Q: What does r2SCAN give for an O atom (neighbours Zn at 1.88 Å (which has 3 O), Zn at 1.94 Å (4 O), In at 2.12 Å (4 O); 2.99 Å from the defect) at an O vacancy (charge +1; the missing O was bonded to 3 In; nearest metals In at 2.2 Å, In at 2.3 Å, In at 3.0 Å, Zn at 3.2 Å and In at 3.7 Å) in amorphous InGaZnO4 of low density (4.75 g/cm³) (remark: a learned potential made the glass; this form is never the stable one in HSE06)?
A: The s contribution to the local spin moment in the PAW sphere is 0.008 electrons and the l = 1 projected spin population in the atom's PAW augmentation sphere is 0.035 electrons.